DFT results

C6Al2Cl10N2S4 (P-1), under 1 GPa pressure
functional: r2SCAN+D3(BJ)
mh* (harmonic average over directions): 3.033 m₀

N (P63/mmc), biaxially strained by -2% in the (0001) plane
functional: GLLB-SC
remark: doubtful
mh* (harmonic average over directions): 3.485 m₀

C4H10N2O4 (Pccn)
functional: rVV10
remark: doubtful
mh* (harmonic average over directions): 5.630 m₀

In3ScC3 (P63/mmc)
functional: r2SCAN+rVV10
mh* (harmonic average over directions): 0.204 m₀

GaKTe2 (Cccm)
functional: DFT-LDA
remark: doubtful
mh* (harmonic average over directions): 0.911 m₀

C10H8Cl2CuI2N2 (P-1), uniaxially strained by +0.5% along [100]
functional: r2SCAN meta-GGA
mh* (harmonic average over directions): 1.913 m₀
maximum atom-resolved spin moment: 0.596 μ_B

CuBaSeF (P4/nmm)
functional: r2SCAN+D3(BJ)
mh* (harmonic average over directions): 0.813 m₀

IrTeBr (P3m1)
functional: r2SCAN meta-GGA
mh* (harmonic average over directions): 0.946 m₀

SrS (Pm-3m), under 3 GPa pressure
functional: DFT-LDA
mh* (harmonic average over directions): 0.396 m₀

MgCd5ZnTe7 (R3m)
functional: DFT-LDA
mh* (harmonic average over directions): 0.182 m₀

InGa4AlN6 (P3)
functional: MVS
mh* (harmonic average over directions): 0.500 m₀
median energy of optical excitations: 8.297 eV

BiYO4 (I41/amd)
functional: mBJ
remark: doubtful
mh* (harmonic average over directions): 1.313 m₀